First-principles data

PbSiTe3 (space group P-31m) by r2SCAN+rVV10 -> formation enthalpy -0.2 eV atom⁻¹
ordered In0.75Al0.25P (space group P-43m, No. 215) by r2SCAN+rVV10 -> volumetric mass density 4.27 g/cm^3, decomposition energy (negative if stable) 9 meV/atom, cohesive energy of the solid 3.67 eV atom⁻¹
HfMoMn (space group Imma, No. 74), double counting: fixed, kelvin: 600 by r2SCAN+DMFT at 600 K with a fixed double counting -> percentage of magnetic-ion-derived states at the poorer edge of the DMFT gap Eg, reported as 0 if Eg is zero or set by a wide band 0.00 %
β-TeI (space group C2/m), (001) surface by r2SCAN+rVV10 -> γ_surf 0.1 J m-2
lithium aluminum telluride (space group I-42d, No. 122) by diffusion Monte Carlo on cohesion (with LDA's fixed nodes, against r2SCAN+rVV10) -> change in cohesive energy on going from DFT to diffusion QMC -0.01 eV atom⁻¹
Cu2O3 (space group R-3c) by r2SCAN+U -> maximum local magnetic moment 0.88 μ_B, saturation magnetisation μ_0M_s 0.00 T, energy gain of the FM state over the most stable alternative spin configuration -99 meV per magnetic atom
Ca2Mg(CO3)3 (space group P31c, No. 159) by r2SCAN -> total magnetic moment per atom 0.0 μB per atom
ZnBeSn2N4 (space group I-4) by AFQMC on cohesion (against r2SCAN) -> AFQMC correction to the cohesive energy 0.05 eV atom⁻¹
BaAg2SiS4 (space group I-42m, No. 121) by r2SCAN -> total magnetic moment per atom 0.0 μB per atom
CaSc4O6 (space group C2/m, No. 12) by r2SCAN -> bulk modulus 149 GPa
Cu2CoSiO5 (space group C2/c, No. 15) by r2SCAN+U -> bulk modulus 94 GPa
vanadium monosulfide (space group P6_3/mmc, No. 194) by r2SCAN with spin-orbit coupling in second variation -> orbital contribution μL to the moment of the most magnetic atom in r²SCAN -0.019 μ_B
defect chalcopyrite cadmium gallium telluride (space group I-4, No. 82) by HSE06 -> theoretical VBM–CBM gap 2.0 eV
bismuth scandate (space group R3c, No. 161) by HSE06 -> theoretical smallest direct band-gap energy Eg,dir 4.36 eV, bandgap calculated with spin–orbit coupling (SOC) 3.83 eV
(012) Sm4AlSe2 surface (space group Cmcm, No. 63) by r2SCAN+rVV10 -> γ_surf 1.0 J m-2
PtIn (space group C2/m), (31-3) surface by r2SCAN -> vacuum work function 4.6 eV
HfVGe (space group I4/mmm), (110) surface by r2SCAN -> vacuum work function 4.1 eV
La3MnRuS7 (space group P2_1, No. 4) by r2SCAN -> V/N 23 Å3/atom
monoclinic FePO4 (space group P21/c) by r2SCAN+U -> volumetric mass density 3.01 g/cm^3, decomposition energy (negative if stable) 11 meV/atom [lab value: density = 3.049 g/cm³ (γ, crystal structure)]
Tl2Ni(H2P2O7)2·2H2O (space group P-1, No. 2) by r2SCAN+U+rVV10 -> volumetric mass density 4.06 g/cm^3, decomposition energy (negative if stable) -5 meV/atom
ZrTiC (space group Pmmn) by r2SCAN -> bulk modulus 141 GPa
BaSrMgSi2O7 (space group P21) by r2SCAN -> bulk modulus 92 GPa
LuIr3B2 (space group P6/mmm, No. 191) by r2SCAN -> volumetric mass density 16.25 g/cm^3, cohesive energy of the solid 7.08 eV atom⁻¹, electronic density of states at the Fermi level N(EF) 0.277 per eV per atom
Sr4N2IBr (space group R-3m) by HSE06 -> theoretical VBM–CBM gap 2.8 eV